First-principles data

LuIn2 in P6/mmm, #191 / MACE-MPA-0 (machine-learned potential) / E_form: -0.32 eV atom⁻¹